- VWTiC$_3$ (P3m1), -1% isotropic strain within the (10$\bar{1}$0) plane: PET-OMAD-S (machine-learned potential) cell volume per atom 9.5 Å³ per atom
- Al$_2$Ga$_2$In$_3$Sb$_7$ (I$\bar{4}$m2): LDA cell volume per atom 30.4 Å³ per atom